Simulation summary

We ran G0W0@r²SCAN on orthorhombic InAsO₄ (indium orthoarsenate) (space group #62) and found that its one-shot GW band gap is 4.86 eV.